Task: estimate the PBEsol result for ordered W$_{0.5}$Mo$_{0.5}$O$_{3}$ (Amm2).
Answer: longest Mo bond length in the first coordination shell 1.885 Å

Q: What does r2SCAN+rVV10 give for Nb$_{2}$WMoS$_{8}$ (Pmm2) (biaxially strained by +1% in the (010) plane)?
A: The longest Mo bond length in the first coordination shell is 2.444 Å and the ε$_{⊥}$ (normal to the (010) plane) is -0.588 %.

Task: estimate the PBE result for V2TaMoO8 (Cmmm).
Answer: longest Mo bond length in the first coordination shell 2.026 Å

Task: estimate the PBE+D3(BJ) result for Sn$_{2}$WMoS$_{8}$ (Pmm2) (-1.5% strain applied along the [100] axis).
Answer: longest Mo bond length in the first coordination shell 2.418 Å and mean ε$_{trans}$ 0.232 %

Task: estimate the PBE+D3(BJ) result for ordered W$_{0.5}$Mo$_{0.5}$O$_{2}$ (Cm) (at 3 gigapascals).
Answer: longest Mo bond length in the first coordination shell 2.054 Å and relative volume change -4.197 %

Task: estimate the PBEsol result for WMo$_{5}$ (P2/m) (-0.5% strain applied along the [100] axis).
Answer: longest Mo bond length in the first coordination shell 2.723 Å and mean ε$_{trans}$ 0.165 %

Task: estimate the r2SCAN+D3(BJ) result for NbWMoS$_{6}$ (Cm) (biaxially strained by -1.5% in the (010) plane).
Answer: longest Mo bond length in the first coordination shell 2.414 Å and ε$_{⊥}$ (normal to the (010) plane) 0.459 %

Task: estimate the PBE+D3(BJ) result for Nb$_{2}$Mo$_{2}$Se$_{5}$Te$_{3}$ (Pm) (-0.8% strain applied along the [001] axis).
Answer: longest Mo bond length in the first coordination shell 2.722 Å and mean ε$_{trans}$ 0.124 %

Task: estimate the PBE result for MoTi<sub>4</sub>CN<sub>4</sub> (No. 44) (under uniaxial strain of +1.5% in the [010] direction).
Answer: longest Mo bond length in the first coordination shell 2.182 Å and mean ε$_{trans}$ -0.266 %

Task: estimate the PBE result for TiMoNb3Ru5 (Pm) (+2% uniaxial strain along [100]).
Answer: longest Mo bond length in the first coordination shell 2.688 Å and mean ε$_{trans}$ -0.665 %

Task: estimate the r2SCAN result for ordered MoGe$_{0.5}$Si$_{1.5}$ (Amm2) (+0.8% strain applied along the [100] axis).
Answer: longest Mo bond length in the first coordination shell 2.703 Å and mean ε$_{trans}$ -0.104 %

Q: What does PBE give for MoNbAl$_{4}$ (P2) (at 5 gigapascals)?
A: The longest Mo bond length in the first coordination shell is 3.109 Å and the relative volume change is -3.532 %.

Task: estimate the PBE+D3(BJ) result for W2MoReSe8 (Pm) (+1.2% uniaxial strain along [100]).
Answer: longest Mo bond length in the first coordination shell 2.839 Å and mean ε$_{trans}$ -0.320 %

Q: What does PBEsol give for MoGa4 (Immm) (at 2 GPa)?
A: The longest Mo bond length in the first coordination shell is 2.815 Å and the relative volume change is -1.695 %.

Q: What does r2SCAN give for Nb$_{3}$MoRu$_{4}$ (Pmmm) (at 5 gigapascals)?
A: The longest Mo bond length in the first coordination shell is 2.984 Å and the relative volume change is -1.952 %.

Q: What does PBEsol give for ordered W$_{0.5}$Mo$_{0.5}$ (Cmmm)?
A: The longest Mo bond length in the first coordination shell is 2.722 Å.